DFT results

TaZn2Al (space group P4/mmm) by r²SCAN => density ρ 9.44 g/cc, E_hull (compound itself excluded from the hull) 43 meV per atom, atomisation energy per atom 3.82 eV per atom, density of states at the Fermi energy 0.20 per eV per atom